DFT results

CrSc2C2 (C2/m, No. 12); r2SCAN; minimum chromium–carbon bond distance d_min: 1.85 Å; minimum scandium–carbon bond distance d_min: 2.22 Å
InHfCo2 (Fm-3m, No. 225); r2SCAN; mean net atomic charge of Co from Bader analysis: -0.72 e; mean net atomic charge of Hf from Bader analysis: 1.43 e; mean net atomic charge of In from Bader analysis: 0.00 e
PdRbIO6 (P312, No. 149); r2SCAN; m_h* (ab plane): 4.7 m₀; hole effective mass along the c axis: 45 m₀
Ag2Sc (I4/mmm, No. 139); r2SCAN; elastic stiffness C11: 121 GPa; elastic stiffness C12: 96.2 GPa; elastic stiffness C13: 71.3 GPa; elastic stiffness C33: 172 GPa; elastic stiffness C44: 49.6 GPa; elastic stiffness C66: 82.7 GPa